First-principles data

r2SCAN meta-GGA gives tetragonal Sc₅PdPt₄ [P4/mmm] a formation energy from the elements of -1.23 eV per atom.

r2SCAN+rVV10 predicts that triclinic C₂₀H₁₆O₂ [P-1] has a formation energy from the elements of -0.07 eV per atom.

r2SCAN meta-GGA gives rhombohedral MgRh₂IrO₆ [R3] a formation energy from the elements of -1.27 eV per atom.

r2SCAN+rVV10 predicts that rhombohedral TlBiTeSe [R3m] has a formation energy from the elements of -0.42 eV per atom.

r2SCAN+rVV10 gives monoclinic K₂NpGeS₄ [P2/m] a formation energy from the elements of -1.36 eV per atom.

r2SCAN+U gives monoclinic CoInF₅ [C2/c] a formation energy from the elements of -2.59 eV per atom.

r2SCAN meta-GGA predicts that rhombohedral Sc₂HfCo₉ [R-3m] has a formation energy from the elements of -0.18 eV per atom.

r2SCAN+U+rVV10 predicts that ZnMn2Br6 [C2/c] has a formation energy from the elements of -1.11 eV per atom.

r2SCAN meta-GGA gives Pd8CuAu3 [P1] a formation energy from the elements of -0.06 eV per atom.

r2SCAN meta-GGA gives monoclinic cupric metaphosphate [C2/c] a formation energy from the elements of -1.94 eV per atom.

r2SCAN meta-GGA predicts that cubic TiAuAl [F-43m] has a formation energy from the elements of -0.51 eV per atom.

r2SCAN meta-GGA predicts that BaIr2SnSb [P21/m] has a formation energy from the elements of -0.52 eV per atom.

r2SCAN+rVV10 gives tetragonal Rb₂Yb₂SbP [P4mm] a formation energy from the elements of -0.93 eV per atom.

r2SCAN+rVV10 gives Na2CeYTe4 [P2/m] a formation energy from the elements of -1.57 eV per atom.

r2SCAN+U+rVV10 gives Cs2InVI6 [C2/m] a formation energy from the elements of -1.05 eV per atom.

r2SCAN meta-GGA gives Ba2AgAtO6 [R-3] a formation energy from the elements of -1.54 eV per atom.

r2SCAN meta-GGA gives monoclinic Zr₂V₃Si₄ [P2₁/c] a formation energy from the elements of -0.83 eV per atom.

r2SCAN meta-GGA predicts that tetragonal CaIrPN [P4/nmm] has a formation energy from the elements of -1.15 eV per atom.

r2SCAN+U gives tetragonal NbVO₄ [I4₁md] a formation energy from the elements of -2.83 eV per atom.

r2SCAN+rVV10 gives orthorhombic YAsTe [Pnma] a formation energy from the elements of -1.35 eV per atom.

r2SCAN meta-GGA predicts that trigonal Sc₃Cu₈In [P3m1] has a formation energy from the elements of -0.25 eV per atom.

r2SCAN meta-GGA gives triclinic Ti₂Ta₃W [P-1] a formation energy from the elements of -0.01 eV per atom.

r2SCAN meta-GGA gives Mg3Si6P8 [P4332] a formation energy from the elements of -0.41 eV per atom.

r2SCAN meta-GGA gives tetragonal Pd₂Pt₉Cu [P4/mmm] a formation energy from the elements of -0.07 eV per atom.